Rh2SnV (space group I4/mmm) by r2SCAN → a 4.111 angstrom, unit cell dimension c 7.215 angstrom, volumetric mass density 10.23 g/cm³, average nearest-neighbor distance 2.735 angstrom, minimum first-shell distance around Sn 2.735 angstrom, largest Sn–ligand distance in the first coordination shell 2.907 angstrom; vs measured: a = 4.062, c = 7.291 Å (tetragonally distorted Heusler)
ZrAlB4 (space group Pmmm), -1% biaxial strain in the (001) plane by PBE → lowest zone-center optical phonon frequency (negative if imaginary) 162.6 cm-1
LiO3W (space group Pm-3m) by PBE → volume 11.6 A^3/atom
neodymium orthoferrite (NdFeO3) (space group Pm-3m), under 10 GPa by PBE (remark: not the ground state) → electronic DOS in a window of about ±0.2 eV centered on the Fermi energy 2.261 states/eV per atom, spin polarization around the Fermi energy 43.96 %, maximum local spin moment 3.038 μ_B; vs measured: NdFeO3 (Pnma) at ambient pressure: ordered moment = 4.57 μB (for Fe, 43 K)
Al2HfO6Sr (space group R32) by HSE06 → theoretical Eg^dir 5.416 eV
O6PbRu2Sr (space group Pmma), Pmma ordering, 67% unlike pairs by MACE-MPA-0 (machine-learned potential) → E_f -1.50 eV/atom
BeSeTeZn (space group Pmm2) by PBE+D3(BJ) → volumetric mass density 5.243 g/cm³, average nearest-neighbor distance 2.464 angstrom, a 3.929 angstrom, cell parameter along the b axis 3.956 angstrom, unit cell dimension c 5.724 angstrom, mean bond length between the Be site and its 8 nearest neighbours 2.644 angstrom
ordered Mg0.5Zn0.5Te (space group P3m1) by PBEsol (remark: doubtful) → unit cell dimension c 21.81 angstrom